First-principles data

According to LDA, the (11-20) surface of BaMgBiH (P3m1) (12.0 Å film) has an ionisation energy of 4.37 eV. At the LDA level, the (010) surface of Cd4ZnS4Te (Imm2) (8.3 Å film) shows an ionisation energy of 5.31 eV. According to HSE12, As1 Na1 S2(001) (C2/c) (film thickness 8.2 Å) has an ionisation energy of 5.58 eV. At the PBEsol level, the (100) facet of MgSeO4 (magnesium selenate) (I-4) (film thickness 13.5 Å) shows an ionisation energy of 8.46 eV. According to PBEsol, Ba1 Sn2 Te3(110) (Pmc2_1) (film thickness 4.1 Å) has an ionisation energy of 4.77 eV. At the PBEsol level, As1 Ba2 Sb1 Zn1(100) (P2_1/m) (film thickness 14.9 Å) shows an ionisation energy of 3.05 eV. At the HSE06 level, the (11-20) surface of Lu2O2Se (P63/mmc) (7.4 Å film) shows an ionisation energy of 5.62 eV. According to HSE06, Ac1 Br2 I1(100) (Cmcm) (film thickness 9.6 Å) has an ionisation energy of 6.56 eV.